First-principles data

Mg3HgS4 (P-43m, No. 215), H_{i} defect; DD-RSH-CAM; ε(+1/-1) − E_v: 3.05 eV; E_c − ε(+1/-1): 0.76 eV
monoclinic HfO2, migration of the Ru interstitial, q=+1, unpaired electrons: 1; RPA+ on HSE06's orbitals (remark: this method missed its lab check); ΔE_m for migration in the (1 0 0) plane: 3.49 eV
ZrSeS2 (P21/m); r2SCAN+rVV10; exfoliation energy: 19.5 meV/Å^2; exfoliation energy E_exf: 48 meV atom⁻¹; monolayer ionization energy: 5.62 eV; monolayer electron affinity: 4.68 eV; out-of-plane distance between a layer's outermost nuclei: 6.04 Å
Ba2HfO4 (I4/mmm, No. 139), Al_{Hf} defect; r2SCAN with HSE06 band edges (remark: further charges may be stable); ZPL energy for electron capture by the 0 charge state: 3.77 eV; reorganisation energy λ for electron capture by a centre of charge 0: 0.96 eV; mean phonon energy E_ph for capture of an electron by the 0 charge state: 49 meV; Huang–Rhys factor S (lower bound, electron capture, q = 0): 19.8; classical energy barrier to non-radiative electron capture by the defect in charge state 0: 2.04 eV; peak emission energy E_em for electron capture at charge 0 (if radiative): 2.80 eV
Sb2TeS2 (R3m, No. 160), V_{S} defect, Wyck. 3a, frac. coords. 0 0 0.83; r2SCAN+rVV10 with HSE06 band edges (remark: further charges may be stable); ε(+2/0) − E_v: 0.85 eV; E_c − ε(+2/0): 0.20 eV
ZnGeAsP (Cc), Al on Ge's site; r2SCAN with HSE06 band edges; ε(0/-1) − E_v: 0.03 eV; E_c − ε(0/-1): 1.58 eV
spinel MgIn2S4, H_{i} defect; r2SCAN with HSE06 band edges; ε(+1/-1) − E_v: 2.26 eV; E_c − ε(+1/-1): 0.49 eV
Pb3ZrTi2O9 (Pmm2, No. 25), V_{Zr} defect; HSE06 (remark: further charges may be stable); ε(0/-2) − E_v: 0.62 eV; E_c − ε(0/-2): 2.77 eV; ε(-2/-4) − E_v: 0.70 eV; E_c − ε(-2/-4): 2.69 eV
In2O(PO4) (P-1, No. 2), (01-1) facet, O-terminated, with O and In beneath, from the bulk band edges; HSE06; E_vac − E_VBM: 7.82 eV
Ge2SeS (P2_1/m, No. 11), H_{i} defect; HSE06; ε(+1/-1) − E_v: 0.83 eV; E_c − ε(+1/-1): 0.71 eV
Mg2Si2AsP3(001) (C2, No. 5), terminated by a half-occupied layer of As, with Mg beneath, from the bulk band edges; r2SCAN; E_vac − E_VBM: 4.96 eV
sulvanite Cu3VS4(111), V-terminated, with 3 S beneath, from the bulk band edges; HSE06; E_vac − E_VBM: 4.51 eV